GaAlPAs in P3m1, (0001) plane strained biaxially by -1.5%
functional: DFT-PBEsol
strain along the (0001) plane normal: 0.716 %